Calculated properties

| crystal | symmetry | case | functional | dimensionless figure of merit at 900 K, optimised over electron concentration, with the phonon thermal conductivity scaled from 300 K |
|---|---|---|---|---|
| vanadium(V) oxide | #85 | temperature: 300 | derived from AMSET without the carriers' screening of phonons (r2SCAN's bands fitted to HSE06's, with spin-orbit coupling), and from the phonons' Boltzmann equation (r2SCAN+rVV10) | 0.27 |
| Ag₂PdO₃ | #185 | - | derived from AMSET without the carriers' screening of phonons (r2SCAN's bands fitted to HSE06's, with spin-orbit coupling), and from the phonons' Boltzmann equation (r2SCAN) | 1.48 |
| Sb₂Se₂S | #62 | temperature: 300 | derived from AMSET without the carriers' screening of phonons (r2SCAN's bands fitted to HSE06's, with spin-orbit coupling), and from the phonons' Boltzmann equation (r2SCAN+rVV10) | 0.96 |
| TlBiS₄ | #73 | temperature: 300 | derived from AMSET without the carriers' screening of phonons (r2SCAN's bands fitted to HSE06's, with spin-orbit coupling), and from the phonons' Boltzmann equation (r2SCAN+rVV10) | 1.18 |
| W5MoTe12 | P-62m | temperature: 300 | derived from AMSET without the carriers' screening of phonons (r2SCAN's bands fitted to HSE06's, with spin-orbit coupling), and from the phonons' Boltzmann equation (r2SCAN+rVV10) | 0.93 |
| molybdenum(VI) oxide | #7 | temperature: 300 | derived from AMSET without the carriers' screening of phonons (r2SCAN's bands fitted to HSE06's, with spin-orbit coupling), and from the phonons' Boltzmann equation (r2SCAN) | 0.39 |
| Ra₂YBiO₆ | #225 | temperature: 300 | derived from AMSET without the carriers' screening of phonons (r2SCAN's bands fitted to HSE06's, with spin-orbit coupling), and from the phonons' Boltzmann equation (r2SCAN) | 0.27 |
| MgPo | R-3m | temperature: 900, bands: hse06, carriers: electrons, doping: 19 | derived from AMSET without the carriers' screening of phonons (r2SCAN's bands fitted to HSE06's, with spin-orbit coupling), and from the phonons' Boltzmann equation (r2SCAN+rVV10) | 1.09 |
| TaCu₃Po₄ | #42 | - | derived from AMSET without the carriers' screening of phonons (r2SCAN's bands fitted to HSE06's, with spin-orbit coupling), and from the phonons' Boltzmann equation (r2SCAN) | 2.68 |
| K₂PbUO₆ | #225 | temperature: 300 | derived from AMSET without the carriers' screening of phonons (r2SCAN's bands fitted to HSE06's, with spin-orbit coupling), and from the phonons' Boltzmann equation (r2SCAN) | 0.15 |
| Cu2ZnO4 | I41/amd | - | derived from AMSET without the carriers' screening of phonons (r2SCAN's bands fitted to HSE06's, with spin-orbit coupling), and from the phonons' Boltzmann equation (r2SCAN+U) | 0.27 |
| YAgCu₄O₈ | #82 | temperature: 300 | derived from AMSET without the carriers' screening of phonons (r2SCAN's bands fitted to HSE06's, with spin-orbit coupling), and from the phonons' Boltzmann equation (r2SCAN) | 0.44 |
| schafarzikite-type zinc antimonite | - | temperature: 300 | derived from AMSET without the carriers' screening of phonons (r2SCAN's bands fitted to HSE06's, with spin-orbit coupling), and from the phonons' Boltzmann equation (r2SCAN) | 0.42 |
| GePoO₄ | #88 | temperature: 300 | derived from AMSET without the carriers' screening of phonons (r2SCAN's bands fitted to HSE06's, with spin-orbit coupling), and from the phonons' Boltzmann equation (r2SCAN) | 0.32 |